Crystal	Symmetry	Case	Functional	Result
cubic BAs	F4̄3m	Te_As defect	r2SCAN meta-GGA	Bader charge of the Te atom (defect charge +1) 0.01 e
ordered ZnSe₀.₂₅S₀.₇₅	P4̄3m	Te_S defect, atomically ordered alloy	r2SCAN meta-GGA	Bader charge of the Te atom (defect charge 0) -0.61 e